DFT results

When Mg on Si's site in 4H-SiC [P63mc] (on the 2a site with 4 C neighbours at a mean 1.88 Å) is calculated with HSE06 hybrid DFT (remark: a lower state may be missing), the lowest stable charge is -2 e.
We ran r²SCAN on r²SCAN+rVV10 geometries on the reaction P=O + HF → P(F)-OH of one molecule with one P=O bond in borophosphosilicate glass (BPSG) with 3 B and 2 P atoms per 14 Si atoms (Si28B6P4O75 cell) (at one 1.45 Å bond picked as typical, with the attacked P bonded to O at 1.45, O at 1.57, O at 1.57 and O at 1.58 Å, and the double bond's O to P at 1.45 Å, the 1st of 2 such) (remark: barely checked against measurements; the glass is a bond-switching model; probably about 0.2 eV too low, to judge by coupled cluster on molecules) and found that its transition-state energy (relative to the free gas and the empty glass) is 0.43 eV and its activation barrier (from the molecule's lowest state beside the bond) is 0.99 eV.
When an O atom (in Cl2MoO2; bonded to Mo) of reacted MoO2Cl2 (split into ClMoO2 (on Ga and N) and Cl (on Ga)) on bare GaN (10-10) substrate (coverage 1.01 per nm²) is calculated with r²SCAN ΔSCF on r²SCAN+rVV10 geometries (remark: not checked against measurements; other products may be lower; less sure, as electrons probably drifted into a level that the hole pulls down), the core-level O 1s binding-energy shift (relative to O bonded to Mo in gaseous MoO2Cl2) is -2.35 eV and the final-state (screening) part of the O 1s shift (relative to O bonded to Mo in gaseous MoO2Cl2) is -1.91 eV.
We ran RPBE//rev-vdW-DF2 on CH3CH2CH2CH* dissociation to CH3CH2CH2C* + H* on the IrAl(110) surface exposing both Al and Ir (remark: not checked against measurements) and found that its reaction energy (each species adsorbed separately) is -0.51 eV.
We ran ωB97X-D3(BJ) on gaseous PdF4⁻ (doublet, anion of: palladium tetrafluoride) and found that its zero-point energy is 0.207 eV, its lowest harmonic wavenumber is 61 cm-1 and its highest harmonic wavenumber is 648 cm-1.
We ran CCSD(T)//ωB97X-D3(BJ) on the gas-phase dissociative electron attachment e⁻ + SiEtF3 → SiF3⁻ + C2H5 (remark: not checked against measurements) and found that its thermochemical threshold energy at 0 K is 1.81 eV.
We ran RPBE//rev-vdW-DF2 on CH2CH* → CH2* + CH* on Si-terminated tetragonal MoSi2(112) (remark: not checked against measurements; the surface itself rearranges) and found that its reaction energy (each species adsorbed separately) is -0.04 eV.
When an Au_Al center in aluminum nitride (charge +1, 3 unpaired electrons) is calculated with r2SCAN meta-GGA, the on-site force constant of Au (softest direction) is 9.9 eV/Å², the on-site force constant of Au (intermediate direction) is 9.9 eV/Å² and the on-site force constant of Au (stiffest direction) is 10.1 eV/Å².
We ran LAK on r²SCAN geometries on a Ga atom (bonded to 5 O at 1.86 to 2.09 Å) in low-density amorphous structure of InGaZnO4 at 5.24 grams per cubic centimetre (defect-free, quenched sample 3) (remark: such values missed their lab check; a learned potential made the glass) and found that its quadrupole coupling C_Q of ⁷¹Ga is -10.3 MHz.
When MnP-type PtSi(010) carrying a lone N adsorbate in every surface cell (134 Å² surface cell) is calculated with r²SCAN + Boltzmann transport (remark: this method missed its lab check on pure metals), the diffuseness 1 - p of electron scattering (share of drift momentum lost, 0 if specular) is 0.702, the added resistivity times thickness per surface of a thick film (averaged over current directions) is 20.42 μΩ cm nm, the added resistivity times thickness per surface of a thick film (current along [100]) is 20.37 μΩ cm nm, the added resistivity times thickness per surface of a thick film (current along [001]) is 20.47 μΩ cm nm, the diffuse-scattering cross-section per defect is 52.8 Å² and the rise in resistivity times thickness over the clean surface's, scaled to one defect per nm² is 15.36 μΩ cm nm.
When a C atom (bonded to 3 H and C) of intact adsorbed MeCHO on SiO2 (amorphous, dried, strained and exposed Si, free OH: 1.4/nm²) (coverage 0.69 per nm²) is calculated with PBEsol ΔSCF on r²SCAN+rVV10 geometries (remark: its lab check passed, but had no case like this; one small patch, and a learned potential made the glass; the surface is metastable, as it has a lower form; at best metastable, as a reacted form is lower; less sure, as electrons probably drifted into a level that the hole pulls down), the core-level C 1s binding energy (from the vacuum level of the adsorbate-free surface, calibrated to one measured line) is 291.93 eV.
When a H_i center in cubic boron nitride [F-43m, No. 216] (charge 0, spin 1/2, about C3v symmetry, nucleus: N with 4 B at 1.51 to 1.57 Å, 1.51 Å from the atom with the most spin, mean of 3 alike) is calculated with PBEsol on HSE06 geometries, the isotropic ¹⁴N hyperfine coupling a is -3.52 MHz, the axial ¹⁴N hyperfine coupling b (A∥ = a + 2b) is 1.32 MHz, the quadrupole coupling eQVzz/h of ¹⁴N is 0.72 MHz and the net spin on the atom (in its Voronoi cell) is 0.018 electrons.